Simulation summary

With DFT-PBEsol, we obtain for Re at the Σ19 (116)[1-10] symmetric tilt grain boundary in bcc Mo (one solute atom per 0.61 nm²) (remark: the same calculation in r2SCAN missed its lab check) a segregation energy from a substitutional site in bulk Mo (negative if bound) (most stable site) of -0.48 eV.

With RPBE, we obtain for Ag segregant at the Ti-terminated Mo(110)/TiN(111) coincidence interface (interfacial solute density of one atom per 0.98 nm², 14:13 surface cells in coincidence at 0.8°, TiN side strained by 0.2% and -2.7%) (remark: not checked against measurements; an idealized interface, with no sites tried inside the TiN) a segregation energy from a substitutional site in bulk Mo (negative if bound) (most stable site) of -0.66 eV.

With DFT-r2SCAN, we obtain for Ta at the coincidence interface of Mo(110) with N-terminated wurtzite AlN(000-1) (one solute atom per 0.84 nm², matched at 6:5 surface cells, rotated by 19.5°, AlN strained by 1.4% and -0.6%) (remark: not checked against measurements; an idealized interface, with no sites tried inside the AlN) a segregation energy from a substitutional site in bulk Mo (negative if bound) (most stable site) of -0.20 eV.

Calculations on Re segregated to the coincidence interface between Mo(110) and body-centered cubic Ta(110) (substituting on the most compressed Mo site, one solute atom per 0.63 nm², matched at 9:8 surface cells, rotated by 19.5°, Ta strained by 1.1% and 1.1%) with DFT-r2SCAN (remark: not checked against measurements; an idealized interface, with no sites tried inside the Ta; an atom of the conductor has entered the other material) yield a segregation energy from a substitutional site in bulk Mo (negative if bound) of -0.06 eV.

Calculations on Mn at the Mo(110)/Si-terminated 3C-SiC(111) coincidence interface (solute on an Mo site, 1.0 Å from the interface, 0.84 nm²/solute, 6:5 matched surface cells, rotated 19.5°, SiC strained by 2.3%/0.2%) with DFT-r2SCAN (remark: not checked against measurements; an idealized interface, with no sites tried inside the SiC) yield a segregation energy from a substitutional site in bulk Mo (negative if bound) of -0.25 eV.

Calculations on interfacial P in the Mo(110)/Si<sub>3</sub>N<sub>4</sub>(0001) coincidence interface (beta polymorph of Si<sub>3</sub>N<sub>4</sub>) (solute on an Mo site, 1.0 Å from the interface, 1.05 nm²/solute, 15:2 matched surface cells, rotated 19.5°, Si<sub>3</sub>N<sub>4</sub> strained by 3.6%/1.5%) with DFT-r2SCAN (remark: not checked against measurements; an idealized interface, with no sites tried inside the Si3N4) yield a segregation energy from a substitutional site in bulk Mo (negative if bound) of -0.43 eV.